GeC7 in No. 215 by LDA+SOC (remark: doubtful: it includes the strain energy of another functional's geometry) -> formation energy 0.74 eV per atom
Cs3RbAuI2Cl in No. 6 by rev-vdW-DF2 (remark: doubtful: it includes the strain energy of another functional's geometry) -> formation energy -1.48 eV per atom